DFT results

PBEsol run on amorphous InGaZnO₄ with 6.9 OH/nm², band of the O-H stretch of OH bonded to Ga and In (one mode per cell) at the reacting site before the step O-H* + O-AlMe2* → (O)2AlMe* + CH4 (earlier: AlMe3 monomer binds at O-H and loses Me as CH4), slab model with a cell area of 1.2 nm² (remark: not checked against measurements; one small patch, and a learned potential made the glass) finished: integrated IR absorption intensity per cell, polarised along the surface normal = 25 km/mol
r2SCAN+rVV10 run on pristine Ir(111) slab, band of the umbrella of CH3 bonded to Ir (one mode per cell) at the reacting site before the step Me* + H* → CH4 (earlier: CH4 dissociates at a bond to H), slab model with a cell area of 1.0 nm² (remark: not checked against measurements) finished: integrated IR absorption intensity per cell, polarised along the surface normal = 0.0 km/mol
rev-vdW-DF2 run on bare Mo(110), band of the bend of CH bonded to two C and two Mo (the 7th highest in wavenumber of 7 such; 3 modes per cell) at the reacting site before the step C5H5* + H* → CpH (earlier: CpH dissociates at a bond to H), 1.1 nm² cell (remark: not checked against measurements) finished: integrated IR absorption intensity per cell, polarised along the surface normal = 4.2 km/mol
PBEsol run on silicon (100)-(2×1) surface with one OH group and one hydrogen atom per dimer and the groups lined up on one side of the row, band of the symmetric Mo-O stretch of O bonded to Mo (one mode per cell) at the reacting site before the step O-H* + O-MoO2Cl* → (O)2MoO2* + HCl (earlier: MoO2Cl2 binds at O-H and loses Cl as HCl), slab model with a cell area of 1.2 nm² (remark: not checked against measurements; another conformer than in r2SCAN+rVV10; rough, from few k-points) finished: per-cell infrared absorption intensity summed over x and y in the surface plane = 170 km/mol
r2SCAN+rVV10 run on bare Ag(111), band of the antisymmetric deformation of CH3 bonded to Si (mixed with the antisymmetric deformation of CH3 bonded to N; 6 modes per cell) at the reacting site after the step SiMe3(NMe2) → SiMe3* + NMe2*, 1.2 nm² cell (remark: not checked against measurements; the product may have lower forms) finished: integrated IR absorption intensity per cell, polarised along the surface normal = 3.3 km/mol
r2SCAN+rVV10 run on clean α-quartz SiO₂(0001), its surface capped by siloxane (Si-O-Si) bridges, band of the antisymmetric C-H stretch of CH3 bonded to N (the lower in wavenumber of 2 such; 2 modes per cell) at the reacting site after the step SiMe3(NMe2) → SiMe3* + NMe2*, slab model with a cell area of 1.4 nm² (remark: not checked against measurements; the product may have lower forms) finished: integrated IR absorption intensity per cell, polarised along the surface normal = 14 km/mol
r2SCAN+rVV10 run on bare hexagonal La2O3(0001), band of the La-O stretch of O bonded to La and Mo (mixed with the antisymmetric La-O stretch of O bonded to three La and Mo; the lower in wavenumber of 2 such; 2 modes per cell) at the reacting site after the step MoO2Cl2 → MoO2Cl* + Cl*, 1.2 nm² cell (remark: not checked against measurements; the product may have lower forms) finished: integrated IR absorption intensity per cell, polarised along the surface normal = 2.1 km/mol
r2SCAN+rVV10 run on hydroxylated α-Al2O3(0001), with 15.3 bridging OH per nm², band of the bend of OH bonded to two Al (mixed with the bend of OH bonded to two Al and Ti; the 3rd highest in wavenumber of 3 such; 2 modes per cell) at the reacting site after the step O-SiMe3* + TiCl4 → O-TiCl3* + SiMe3Cl (earlier: SiMe3(NMe2) binds at O-H and loses NMe2 as HNMe2), 1.4 nm² cell (remark: not checked against measurements; the product may have lower forms; less sure, as it couples to atoms that were held) finished: integrated IR absorption intensity per cell, polarised along the surface normal = 41 km/mol
PBEsol run on hydroxylated monoclinic HfO₂(1̄11) with terminal and bridging OH densities of 2.3 and 2.3 nm⁻² respectively, band of the antisymmetric Si-Cl stretch of Cl bonded to Si (2 modes per cell) at the reacting site after the step O-H* + Si2Cl6 → O-Si(SiCl3)Cl2* + HCl (SiCl3 = trichlorosilyl), slab model with a cell area of 1.3 nm² (remark: not checked against measurements; the product may have lower forms) finished: integrated IR absorption intensity per cell, polarised along the surface normal = 19 km/mol
rev-vdW-DF2 run on W(110), with half a layer of O in threefold hollows (2×1), band of the symmetric Si-C stretch of CH3 bonded to Si (one mode per cell) at the reacting site after the step SiMe3(NMe2) → SiMe3* + NMe2*, 1.1 nm² cell (remark: not checked against measurements; the product may have lower forms) finished: integrated IR absorption intensity per cell, polarised along the surface normal = 0.5 km/mol
PBEsol run on GaAs(110), with one OH on each top Ga and one H on each top As, band of the O-H stretch of OH bonded to Ga (5 modes per cell) at the reacting site before the step O-H* + MoO2Cl2 → O-MoO2Cl* + HCl, 1.4 nm² cell (remark: not checked against measurements) finished: integrated IR absorption intensity per cell, polarised along the surface normal = 49 km/mol
PBEsol run on pristine Ru(0001) slab, band of the antisymmetric C-H stretch of CH3 bonded to O (2 modes per cell) at the reacting site before the step OMe* → H2C=O* + H* (earlier: OMe is adsorbed alone), slab model with a cell area of 1.0 nm² (remark: not checked against measurements) finished: integrated IR absorption intensity per cell, polarised along the surface normal = 0.0 km/mol
r2SCAN+rVV10 run on germanium (100)-(2×1) surface with one SH group and one hydrogen atom per dimer and the groups lined up on one side of the row, band of the antisymmetric Hf-N stretch of N bonded to two C and Hf (mixed with the rock of CH3 bonded to N; symmetric N-C stretch of CH3 bonded to N; one mode per cell) at the reacting site after the step S-H* + Hf(NMe2)4 → S-Hf(NMe2)3* + HNMe2, slab model with a cell area of 1.3 nm² (remark: not checked against measurements; the product may have lower forms) finished: integrated IR absorption intensity per cell, polarised along the surface normal = 2.9 km/mol
r2SCAN+rVV10 run on (0001) surface of β-Si₃N₄ bearing 6.0 NH₂ and 6.0 NH per square nanometer, band of the skeletal bend at C bonded to three C and Hf (mixed with the skeletal bend at CH bonded to two C and Hf; the lower in wavenumber of 2 such; 4 modes per cell) at the reacting site after the step N-H* + Hf(MeCp)2Me(OMe) → N-Hf(MeCp)2(OMe)* + CH4, slab model with a cell area of 1.5 nm² (remark: not checked against measurements; the product may have lower forms; less sure, as it couples to atoms that were held) finished: integrated IR absorption intensity per cell, polarised along the surface normal = 2.6 km/mol
PBEsol run on bare InAs(110) surface, band of the rock of CH3 bonded to Si (mixed with the antisymmetric Si-C stretch of CH3 bonded to Si; the 3rd highest in wavenumber of 3 such; 2 modes per cell) at the reacting site after the step SiMe3(NMe2) → SiMe3* + NMe2*, slab model with a cell area of 1.6 nm² (remark: not checked against measurements; the product may have lower forms; rough, from few k-points) finished: per-cell infrared absorption intensity summed over x and y in the surface plane = 12 km/mol